Calculated properties

According to r²SCAN on HSE06 geometries, In on Si's site next to interstitial Cr in diamond cubic Si in Fd-3m (charge +1, spin 2, about Cs symmetry, nucleus: In with 4 Si at 2.45 to 2.68 Å and 1 Cr at 2.61 Å, part of the defect, 2.61 Å from the atom with the most spin) has a spin density integrated over the atom's Voronoi cell of -0.021 electrons.
At the r²SCAN+rVV10 on rescaled r²SCAN geometries level, interstitial S in Ta in P42/mnm (under 1 bar each of H2S and H2, if no compound forms) (remark: not checked against measurements; beyond the dilute limit, so only a formal value) shows a common logarithm of the equilibrium S-to-host atom ratio in solid solution at 100 °C of 5.0, a common logarithm of the equilibrium S-to-host atom ratio in solid solution at 400 °C of 1.3 and a common logarithm of the equilibrium S-to-host atom ratio in solid solution at 800 °C of -0.3.
According to DD-r²SCAN, a vanadium substitutional on Y in cubic Y2O3 (on Y bonded to 6 O at 2.28 Å on average, magnetization 1 μB per cell at charge +1 and 2 μB per cell at charge 0) (remark: a real capture probably passes through an excited state; the carrier changes its orbital on the way; the host also self-traps holes; such barriers missed their lab check, and real ones can be far lower) has a non-radiative hole-capture barrier by Marcus theory, starting from charge state 0 of 0.54 eV.
According to DFT (r2SCAN), an O atom (bonded to 1 In, 2 Ga and 1 Zn; 3.19 Å from the defect) at an O vacancy with one H 2.6 Å away (charge -1; as H on metal; the missing O was bonded to 1 In, 1 Ga and 1 Zn; the metals nearest to the vacant site are In at 1.5 Å, Ga at 1.6 Å, Ga at 2.6 Å, Ga at 3.5 Å and Ga at 3.6 Å) in amorphous InGaZnO4 (a-InGaZnO4) (remark: not checked against measurements; a learned potential made the glass; the structure isn't a minimum in HSE06; metals trap two of the electrons, and in HSE06 such forms are almost never as stable as charge +1; without the cell's charged background, about 0.2 eV higher per unit of positive charge; with the core hole its sign may differ) has an initial-state O 1s core-level binding energy shift relative to the O average in the defect-free film of -0.37 eV and an initial-state oxygen 1s core-electron binding energy minus that of the same atom without the defect of -0.32 eV.
At the RPBE//rev-vdW-DF2 level, CH3CHI adsorbed on Ir(111) precovered with 2.5 Me-amd per nm² (1.61 nm² cell, Me-amd: N,N'-dimethylacetamidinate) (remark: the same calculation in rev-vdW-DF2 missed its lab check on clean surfaces) shows an E_form (ref. CH4(g), HI(g), H2(g)) of 2.86 eV.
At the PBEsol ΔSCF on r²SCAN+rVV10 geometries level, a C atom (bonded to 3 H and C) of intact adsorbed BuPO3H2 on a-SiO2 (4.1 F/nm²) (adsorbed at an areal density of 0.69/nm²) (remark: not checked against measurements; one small patch, and a learned potential made the glass; the surface is metastable, as it has a lower form) shows a core-level C 1s binding-energy shift (relative to C bonded to 3 H and C in gaseous BuPO3H2) of -0.07 eV.
According to binary-encounter-Bethe (BEB) theory on Hartree-Fock orbitals with an ωB97M-V threshold, gaseous GeBrI3 (name: bromotriiodogermane) (remark: this method missed its lab check) has a maximum total ionisation cross section by electron impact of 21.7 Å².
At the HSE06 on r²SCAN+rVV10 geometries level, Pca2₁ ZrO2 with 12.5% Ce on the cation sites ((111) film, -2% biaxial strain, Zr28Ce4O64 SQS cell, homogeneous polarization switching with polar and spacer layers interchanged) shows a calculated Eg (at the transition state) of 4.05 eV.